With rVV10, we obtain for a nanosheet of Cu2CrSe4 (space group I-42m, no. 121) (number of layers: 1) an ionization potential of 5.00 eV.